Calculated properties

[DFT-LDA] cubic GaAl₆BN₈ in F-43m, neutral point defect v_{Al}, 32-atom simulation cell (remark: doubtful): total spin moment ms of the cell = 0.334 Bohr magnetons, maximum local spin moment = 0.175 Bohr magnetons
[DFT-LDA] orthorhombic V₂ZnHg₃Ga₂ in Fmmm: DOS near EF (about ±0.4 eV) = 0.695 states/eV per atom, energy of mixing ΔE_mix (reference states: VZn₂Ga and VHg₂Ga, both in space group P4/mmm) = 29.33 meV atom⁻¹
[r²SCAN+rVV10] trigonal ordered Hg₀.₅Zn₀.₅Te in P3m1, point defect Sb_{Te} (next to 4 Hg), 1-in-16 replacement (remark: doubtful: it includes the strain energy of another functional's geometry): substitution energy = 0.8 eV
[HSE12] monoclinic CoNi₄Cu₃ in P2/m, neutral point defect Cu_{Co}, 32-atom simulation cell: DOS near EF (about ±0.4 eV) = 0.229 states/eV per atom, degree of spin polarisation around EF = -17.59 %, total spin moment ms of the cell = 19.94 Bohr magnetons, maximum local spin moment = 2.257 Bohr magnetons